First-principles data

Compound & Space group & Case & Theory & Remark & Result & lab value \\
\hline
monoclinic Ni$_8$Ge$_5$Si$_3$ & Pm, monoclinic & sheared by +1.5% between the [100] and [010] axes & DFT-LDA & - & average DOS within approximately ±0.4 eV of the Fermi level 0.317 states/eV per atom & - \\
monoclinic TiRuPd$_2$Si$_8$ & P2/m, monoclinic & 4 GPa & vdW-DF-cx & - & average DOS within approximately ±0.4 eV of the Fermi level 0.412 states/eV per atom & - \\
trigonal Ta$_2$NbP$_3$ & P3m1, trigonal & - & LAK & - & average DOS within approximately ±0.4 eV of the Fermi level 0.583 states/eV per atom & - \\
hexagonal HfMoN$_2$ & P$\bar{6}$, hexagonal & - & GGA-PBE & - & average DOS within approximately ±0.4 eV of the Fermi level 0.194 states/eV per atom & - \\
orthorhombic CaFe$_2$O$_4$ & Cmcm, orthorhombic & uniaxially strained by +2% along [001], zero transverse strain & GGA-PBEsol & - & average DOS within approximately ±0.4 eV of the Fermi level 0.658 states/eV per atom; spin polarization near the Fermi level -29.72 %; maximum local spin moment 3.286 μB; uniaxial stress σ (positive in tension) 4.517 GPa & unstrained CaFe2O4 (Pnma): ordered moment 4 μB (for Fe, 4.2 K) \\
ZnNi$_2$O$_4$ spinel & - & non-spin-polarized & AM05 & doubtful & average DOS within approximately ±0.4 eV of the Fermi level 0.826 states/eV per atom & - \\
TaCrN2 & P3m1 & no spin & WC & - & average DOS within approximately ±0.4 eV of the Fermi level 0.634 states/eV per atom & - \\
monoclinic Ag$_3$Cu$_9$Sn$_4$ & Pm, monoclinic & uniaxially strained by +4.5% along [001] & RPBE & - & average DOS within approximately ±0.4 eV of the Fermi level 0.281 states/eV per atom; uniaxial stress σ (positive in tension) 2.256 GPa & - \\
monoclinic W$_2$Mo$_2$GeSi$_7$ & Pm, monoclinic & - & GGA-PBE & - & average DOS within approximately ±0.4 eV of the Fermi level 0.147 states/eV per atom & - \\
trigonal AlB$_5$N$_3$P$_3$ & P3m1, trigonal & - & DFT-LDA & - & average DOS within approximately ±0.4 eV of the Fermi level 0.268 states/eV per atom & - \\
monoclinic HfVO$_4$ & Pc, monoclinic & 7.5 GPa & optB88-vdW & - & average DOS within approximately ±0.4 eV of the Fermi level 0.321 states/eV per atom; spin polarization near the Fermi level 97.82 %; maximum local spin moment 0.948 μB & - \\
hexagonal La$_5$Sb$_3$ & P6$_3$/mcm, hexagonal & - & GGA-PBEsol & doubtful & average DOS within approximately ±0.4 eV of the Fermi level 1.008 states/eV per atom & - \\
orthorhombic ZrTe$_2$ & Cmce, orthorhombic & - & GGA-PBE & - & average DOS within approximately ±0.4 eV of the Fermi level 0.363 states/eV per atom & - \\
hexagonal WMoN$_2$ & P$\bar{6}$m2, hexagonal & 25% unlike-species pairs, P$\bar{6}$m2 ordering & LAK & - & average DOS within approximately ±0.4 eV of the Fermi level 0.555 states/eV per atom & - \\
monoclinic TiW$_2$NbO$_8$ & P2/m, monoclinic & (010) plane strained biaxially by +1% & GGA-PBE & - & average DOS within approximately ±0.4 eV of the Fermi level 0.476 states/eV per atom & - \\
orthorhombic CoPt$_3$Si$_8$ & Cmmm, orthorhombic & uniaxially strained by -1.5% along [001] & GGA-PBE & - & average DOS within approximately ±0.4 eV of the Fermi level 0.205 states/eV per atom; uniaxial stress σ (positive in tension) -1.971 GPa & - \\
orthorhombic Pt$_4$GeSi$_3$ & Cmc2$_1$, orthorhombic & (001) plane strained biaxially by +0.5% & r²SCAN & - & average DOS within approximately ±0.4 eV of the Fermi level 0.247 states/eV per atom; elastic strain energy 0.619 meV atom⁻¹; ⟨σ$_∥$⟩ (tension positive) 1.401 GPa & - \\
trigonal SnSi$_5$C$_3$Ge$_3$ & P3m1, trigonal & uniaxially strained by +0.5% along [0001] & GGA-PBE & - & average DOS within approximately ±0.4 eV of the Fermi level 0.133 states/eV per atom; elastic strain energy 0.307 meV atom⁻¹; uniaxial stress σ (positive in tension) 1.229 GPa & - \\
hexagonal Li$_9$Sn$_4$ & P6$_3$/mmc, hexagonal & (0001) plane strained biaxially by -0.8% & PBE+D3 & - & average DOS within approximately ±0.4 eV of the Fermi level 0.237 states/eV per atom & - \\
VZrN2Cl & F222 & - & GGA-PBEsol & doubtful & average DOS within approximately ±0.4 eV of the Fermi level 0.481 states/eV per atom & - \\
hexagonal Rh$_5$B$_4$ & P6$_3$/mmc, hexagonal & - & GGA-PBEsol & doubtful & average DOS within approximately ±0.4 eV of the Fermi level 0.329 states/eV per atom & - \\
delta-MoN & P6$_3$mc, hexagonal & (0001) plane strained biaxially by +2% & PBE+rVV10L & doubtful: the average over energy may be far from the value at the Fermi level itself, and can even change the other way & average DOS within approximately ±0.4 eV of the Fermi level 0.395 states/eV per atom & - \\
NbW2ReS8 & Pmm2 & -2.4% biaxial strain in the (010) plane, other dimensions held & r2SCAN+D3(BJ) & - & average DOS within approximately ±0.4 eV of the Fermi level 0.357 states/eV per atom; ⟨σ$_∥$⟩ (tension positive) -6.498 GPa & - \\
HfZrTa2Te8 & P2/m & -1.2% uniaxial strain along [010] & DFT-LDA & - & average DOS within approximately ±0.4 eV of the Fermi level 0.475 states/eV per atom & - \\
WRuIr2O8 & Cmmm & -1% biaxial strain in the (010) plane & GGA-PBE & - & average DOS within approximately ±0.4 eV of the Fermi level 0.371 states/eV per atom; ⟨σ$_∥$⟩ (tension positive) -6.721 GPa & - \\
Pb3Hg3STe5 & Pmmm & on the lattice of Pb3Sn3STe5 & WC & doubtful & average DOS within approximately ±0.4 eV of the Fermi level 0.319 states/eV per atom & - \\
monoclinic SnSi$_3$ & Cm, monoclinic & with the lattice vectors of GeSi$_3$ & r²SCAN & - & average DOS within approximately ±0.4 eV of the Fermi level 0.148 states/eV per atom & - \\
trigonal Ti$_3$Nb$_3$Al$_2$C$_4$ & P$\bar{3}$m1, trigonal & (0001) plane strained biaxially by +2%, remaining dimensions unchanged & r²SCAN & - & average DOS within approximately ±0.4 eV of the Fermi level 0.317 states/eV per atom; elastic strain energy 14.50 meV atom⁻¹; ⟨σ$_∥$⟩ (tension positive) 8.750 GPa & - \\
FeIn2S4 & Fd-3m & - & r²SCAN & - & average DOS within approximately ±0.4 eV of the Fermi level 0.333 states/eV per atom; spin polarization near the Fermi level -99.97 %; maximum local spin moment 3.345 μB & - \\
Cu2SSe & P3m1 & - & GGA-PBE & - & average DOS within approximately ±0.4 eV of the Fermi level 0.357 states/eV per atom & - \\
rhombohedral Hf$_2$ZrNbO$_8$ & R3m, rhombohedral & - & GGA-PBE & doubtful & average DOS within approximately ±0.4 eV of the Fermi level 0.325 states/eV per atom & - \\
orthorhombic HfTaNbZrO$_8$ & Cmm2, orthorhombic & uniaxially strained by +1% along [100] & GGA-PBE & doubtful & average DOS within approximately ±0.4 eV of the Fermi level 0.502 states/eV per atom & - \\